Calculated properties

Formula, System, Theory, Remark, Result
β-silicon carbide, "(C_Si–C_Si) defect complex, lowest-energy structure taken separately for each charge", HSE06 hybrid DFT, a charge isn't stable at this strain; not checked against measurements, "Fermi level above EV at which the stable charge state changes between +2 and +1, for a hydrostatic volume change of -1.5% 0.171 eV; (+2/+1) transition level above the valence band maximum under -2% biaxial (001) in-plane strain, for the lowest-energy orientation 0.222 eV"
the reaction Al(dmap)(CH3)* → Al(dmap)* + CH3* on Al-terminated Ni2Al3(10-11), dmap: 1-dimethylamino-2-propoxide, rev-vdW-DF2, this method puts whole depositions too far uphill, ΔE of reaction with adsorbates at infinite separation -0.04 eV